Simulation summary

Compound	Space group	System	Theory	Result
zincblende ZnSe	F-43m, #216	H_i defect, charge -1, atom: Zn with 1 H at 1.75 Å, 4 Se at 2.46 to 2.90 Å and 1 Zn at 2.95 Å, 1.8 Å from the defect	r2SCAN meta-GGA	ground-state partial charge on zinc from Bader analysis 0.83 e; Zn Bader charge variation ΔQ with respect to the perfect lattice 0.03 e
Ta5N6	P63/mcm	interstitial Zn	r2SCAN meta-GGA	q_Bader(Zn) 1.23 e; magnetic moment on the Zn atom 0 Bohr magnetons; trace of the relaxation volume tensor 5.3 Å3; shortest zinc-nitrogen distance 2.15 Å